Computed values

formula  system  method  remark  stable charge with the Fermi level at the VBM of Si [e]  stable charge with the Fermi level at the CBM of Si [e]
interstitial O defect near the interface between SiO2 and Si(001) under a 1.5% tensile biaxial strain  a-SiO2, 5.1 Å from interface 2, bonding 1 O + 1 Si (charge 0) / 2 Si (charge -2)  TASK  one site in one model; shallow levels aren't counted; the defect moves or rebonds away from this site; its depth differs with its charge  -1  -2
fluorine–oxygen-vacancy complex in the vicinity of the Si(001)–Si4O5N2 interface  Si side of interface 2, d = 0.6 Å  HSE06  one site in one model; shallow levels aren't counted  1  -1
interstitial H near the interface of HfSiO4 on Si(001)  0.1 Å into the Si from interface 1, the upper (001) face of Si against HfSiO4, bonded to 1 O at charge +1, bonded to 1 Si at charge -1  HISS  one site in one model; shallow levels aren't counted; includes a wider rearrangement of the stack; its depth differs with its charge  1  -1
hydrogen–oxygen-vacancy complex in the vicinity of the Si(001)–HfO2 interface  d = 1.1 Å from interface 1 (upper Si(001)/a-HfO2 interface) into amorphous HfO2  TASK  one site in one model; shallow levels aren't counted; includes a wider rearrangement of the stack; its depth differs with its charge  1  -1